DFT results

KHoTi2O6 (Pbcm) / HSE06 hybrid DFT (remark: 4f levels left out) / computed smallest valence-to-conduction band separation at the same k-point: 4.29 eV
NaTaO<sub>2</sub> (P-6m2) / HSE06 hybrid DFT / computed smallest valence-to-conduction band separation at the same k-point: 2.72 eV
SbAsO<sub>3</sub> (P2<sub>1</sub>) / HSE06 hybrid DFT / computed smallest valence-to-conduction band separation at the same k-point: 4.35 eV
Sr<sub>2</sub>Mg<sub>2</sub>AuP<sub>3</sub> (P6<sub>3</sub>/mmc) / HSE06 hybrid DFT / computed smallest valence-to-conduction band separation at the same k-point: 0.43 eV
Sr<sub>2</sub>NiIrO<sub>6</sub> (C2/m) / r²SCAN+U / computed smallest valence-to-conduction band separation at the same k-point: 0.83 eV
GeF<sub>2</sub> (P4<sub>1</sub>2<sub>1</sub>2) / HSE06 hybrid DFT / computed smallest valence-to-conduction band separation at the same k-point: 5.62 eV
Hg<sub>2</sub>CdCl<sub>2</sub>F<sub>4</sub> (P-3m1) / r²SCAN+rVV10 / computed smallest valence-to-conduction band separation at the same k-point: 2.13 eV
(HF)<sub>4</sub>(ClF) (Cm) / r²SCAN+D4 / computed smallest valence-to-conduction band separation at the same k-point: 3.83 eV